Computed values

Al2Si2O7 (No. 12)
functional: DFT-HSE06
formation energy per atom: -2.9 eV/atom
lab value: Al2Si2O7 (phase not stated): formation enthalpy -767.5 kcal/mol (298 K)

Ba2GeAl (No. 160)
functional: PET-OMAD-S (machine-learned potential)
formation energy per atom: -0.4 eV/atom

La3SbBi2 (P-3m1)
functional: MACE-MPA-0 (machine-learned potential)
formation energy per atom: -1.1 eV/atom

ordered In0.75Ga0.25P0.5As0.5 (No. 156)
functional: MS2
formation energy per atom: -0.2 eV/atom

HgGa2Se2Te2 (C2)
functional: DFT (LDA)
remark: doubtful: it includes the strain energy of another functional's geometry
formation energy per atom: -0.4 eV/atom

In5GaN6 (No. 156)
functional: DFT-r2SCAN
formation energy per atom: -0.1 eV/atom

Ir7Ga (No. 225)
functional: PET-OMat-S (machine-learned potential)
formation energy per atom: -0.1 eV/atom

CsInTe2 (No. 5)
functional: PET-OMAD-S (machine-learned potential)
formation energy per atom: -0.7 eV/atom

ordered SrZn0.5Cd1.5GeSi (No. 5)
functional: SOGGA
formation energy per atom: -0.3 eV/atom

LaPd2SbAs (Cmcm)
functional: DFT-r2SCAN
formation energy per atom: -1.0 eV/atom

MgAgAs (No. 129)
functional: rMS-RPBEl
formation energy per atom: -0.3 eV/atom

SiGeN2O (P1)
functional: DFT-r2SCAN
formation energy per atom: -1.2 eV/atom

NbAu2 (No. 191)
functional: DFT-r2SCAN
formation energy per atom: -0.2 eV/atom

ordered BeZn0.5Hg0.5S2 (No. 111)
functional: DFT-PBEsol
formation energy per atom: -0.7 eV/atom

RbMgN3O6 (R3)
functional: DFT (LDA)
remark: doubtful: it includes the strain energy of another functional's geometry
formation energy per atom: -1.2 eV/atom

PtPdNi2Si2 (No. 99)
functional: DFT-PBEsol
formation energy per atom: -0.7 eV/atom

Ba2ZnIn3 (No. 8)
functional: DFT-PBEsol
formation energy per atom: -0.5 eV/atom

SrYO4 (No. 8)
functional: DFT-r2SCAN
formation energy per atom: -2.5 eV/atom

CaYC4 (No. 65)
functional: DFT-r2SCAN
formation energy per atom: -0.3 eV/atom

AgGaZn5 (No. 123)
functional: DFT-HSE06
formation energy per atom: 0.1 eV/atom

Sr3AlIn2 (No. 123)
functional: DFT-PBEsol
formation energy per atom: -0.3 eV/atom

BaTiSe3 (P4mm)
functional: MACE-MPA-0 (machine-learned potential)
formation energy per atom: -1.4 eV/atom

YCuMg5 (No. 123)
functional: DFT-HSE06
formation energy per atom: -0.1 eV/atom

ordered Cd0.5Zn0.5Te (No. 122)
functional: vdW-DF-C09
formation energy per atom: -0.3 eV/atom